DFT results

- amorphous SiO2 slab bearing 4.1 OH per square nanometer of surface, band of the antisymmetric N-C stretch of CH3 bonded to N (mixed with the rock of CH3 bonded to N; one mode per cell) at the reacting site before the step O-H* + (O)2Hf(C5H5)(NMe2)* → (O)3Hf(C5H5)* + HNMe2 (earlier: HfCp(NMe2)3 binds at O-H and loses NMe2 as HNMe2, then the grafted group loses NMe2 as HNMe2 to another O-H), 1.5 nm² cell: rev-vdW-DF2 (remark: not checked against measurements; one small patch, and a learned potential made the glass) out-of-plane IR intensity per cell 1.6 km/mol